| Crystal | Case | Method | Remark | Reaction energy of the conversion [eV] |
|---|---|---|---|---|
| bare rutile SnO2(110) | reaction Sn* + ZrCl4(g) → [1 Zr in Sn's place]* + SnCl4(g) at a top Sn atom (originally bonded to 5 O), 1.29 nm² cell | rev-vdW-DF2//r²SCAN+rVV10 | not checked against measurements; sensitive to the slab's thickness | -0.97 |
| clean Y2O3(111) surface of the bixbyite phase | reaction Y* + NbCl5(g) → [1 Nb in Y's place, with 2 Cl adsorbed]* + YCl3(g) at a top Y atom (originally bonded to 5 O), lateral cell area of 1.94 nm² | HSE06-D3(BJ)//r²SCAN+rVV10 | not checked against measurements | -4.98 |
| TiO2 (rutile, P4₂/mnm, clean (110) surface) | reaction Ti* + HfCl4(g) → [1 Hf in Ti's place]* + TiCl4(g) at a top Ti atom (originally bonded to 5 O), lateral cell area of 1.15 nm² | r²SCAN+rVV10 | not checked against measurements; sensitive to the slab's thickness | -0.02 |
| amorphous Al2O3 at zero adsorbate coverage | reaction Al* + NbCl5(g) → [1 Nb in Al's place, with 2 Cl adsorbed]* + AlCl3(g) at a top Al atom (originally bonded to 3 O), lateral cell area of 1.11 nm² | r²SCAN+rVV10 | not checked against measurements; one patch of a glass that a learned potential made | -1.72 |